Calculated properties

At the PBE level, the (100) Ge1 Si4 surface (#12) (H-capped slab of thickness 16.9 Å) shows an ionization potential (IP) of 4.67 eV.

According to rSCAN, the (11-20) surface of In2CS (P3m1) (3.8 Å film) has an ionization potential (IP) of 5.31 eV.